Computed values

InAs, Gd incorporated on the In sublattice, charge state 0, defect concentration 1×10²⁰ cm⁻³, T = 300 K, within the RTA / HSE06 (partly with r²SCAN force constants) + T-matrix and Boltzmann transport (remark: the same calculation in r2SCAN missed its lab check) / frequency below which phonons carry 50% of the heat 0.92 THz / phonon mean free path Λ corresponding to a normalized cumulative thermal conductivity of 50% 280 nm
GaSb, H incorporated on the Sb sublattice, neutral, off-site H, vacancy–interstitial-like, defect concentration 1×10²⁰ cm⁻³, 300 K, RTA / r²SCAN + T-matrix and Boltzmann transport (remark: this method missed its lab check; rough, as an atom is too loosely held to be harmonic) / frequency below which phonons carry 50% of the heat 0.79 THz / phonon mean free path Λ corresponding to a normalized cumulative thermal conductivity of 50% 180 nm
InN, C incorporated on the N sublattice, neutral charge state, 1 unpaired electron, defect concentration 1 × 10²⁰ cm⁻³, T = 300 K, RTA / HSE06 (partly with r²SCAN force constants) + T-matrix and Boltzmann transport (remark: the same calculation in r2SCAN missed its lab check; leaves out scattering by the defect's spin or reorientation; rough, as its electronic state depends on the k-points) / frequency below which phonons carry 50% of the heat 3.3 THz / phonon mean free path Λ corresponding to a normalized cumulative thermal conductivity of 50% 110 nm
rutile GeO2 [P42/mnm], interstitial Mg, charge +2, no free-carrier scattering, 1e20 defects/cm³, 300 K, relaxation-time approximation / PBEsol (partly with r²SCAN force constants) + T-matrix and Boltzmann transport (remark: the same calculation in r2SCAN missed its lab check on dopants that give free carriers; the defect's scattering is probably a little low) / frequency below which phonons carry 50% of the heat 3.5 THz / phonon mean free path Λ corresponding to a normalized cumulative thermal conductivity of 50% 50 nm